Calculated properties

crystal, case, method, Hirshfeld charge on each NH2 group [e], Hirshfeld charge on each C atom that bears no H [e], Hirshfeld charge on each CH group [e], Hirshfeld spin population on each NH2 group, Hirshfeld spin population on each C atom that bears no H, Hirshfeld spin population on each CH group
"gaseous 1,4-C6H4(NH2)2⁺", "doublet, cation of: 1,4-diaminobenzene", ωB97X-D3(BJ), 0.27, 0.10, 0.07, 0.22, 0.15, 0.06